Calculated properties

## third transition state in the aqueous cleavage of the Hf-O bond of Hf(OH)3-OY(OH)2(H2O) (a cluster model of doped or mixed HfO2) by H2O2 (keeping its O-O bond), 3 further explicit waters, etchant at 1 mol/L, a path on which the metal first binds the new group; at this point: Hf-O breaks
ωB97M-V/SMD//B3LYP-D4 results
Wiberg bond index of the Hf–O bond to the leaving group: 0.06
q$_{IAO}$(central Hf): 1.70 e
q$_{IAO}$(leaving O): -0.85 e

## second intermediate in the aqueous cleavage of the Hf-O bond of Hf(OSiH3)2(OH)-OSiH3 (a cluster model of a silicate of Hf) by F⁻, 3 further explicit waters, etchant at 1 mol/L, a path on which the metal first binds the new group; at this point: with the bond whole and a new group other than water on the metal
ωB97M-V/SMD//B3LYP-D4 results
Wiberg bond index of the Hf–O bond to the leaving group: 0.29
q$_{IAO}$(central Hf): 1.69 e
q$_{IAO}$(leaving O): -0.85 e
Wiberg bond index (WBI) for the new Hf-F bond: 0.58